{"formula": "HfFe2P2", "sg": "P-3m1", "xc": "r²SCAN", "bulk modulus B [GPa]": 129}
{"formula": "La2NiCu3Sn4", "sg": "P-4m2", "xc": "r²SCAN", "volume [A^3/atom]": 21}